DFT results

Mo₃MnSb₄O₄F₃₆ (#1) by r2SCAN+rVV10 => shear modulus 10 GPa, Young's modulus 26 GPa